First-principles data

silver tetracyanoborate in P-43m was studied in at 1550 nm, r2SCAN carried to HSE06's gap by Miller's rule, where its d for like polarisations at 1550 nm in the best direction equals 4.35 pm/V, its powder's d at 1550 nm equals 3.18 pm/V, its phase-matched d²/n³ at 1550 nm equals 0.00 pm²/V² and its largest phase-matched effective d at 1550 nm equals 0.00 pm/V.
BaTi2O5 in C2 was studied in at 1550 nm, r2SCAN carried to HSE06's gap by Miller's rule, where its d for like polarisations at 1550 nm in the best direction equals 6.84 pm/V, its powder's d at 1550 nm equals 3.87 pm/V, its phase-matched d²/n³ at 1550 nm equals 0.18 pm²/V² and its largest phase-matched effective d at 1550 nm equals 1.29 pm/V.